Computed values

Pd2MgSr in R-3m; BLYP; calculated band gap 0.00 eV
InNiZr2 in P4/mmm; DFT-r2SCAN; calculated band gap 0.00 eV
R-Nb2O5 in C2/m, +1% [010] uniaxial strain; DD-r2SCANH; calculated band gap 4.41 eV [measured: unstrained Nb2O5 (phase not stated): band gap = 3.4 eV (approximate)]
MgAs2O6 in P-31m; DFT-PBEsol; calculated band gap 3.02 eV